Calculated properties

Formula, Space group, Method, Volume [Å³ per atom]
monoclinic Pt3NiGeSi3, Pm, PET-OMat-S (machine-learned potential), 14.9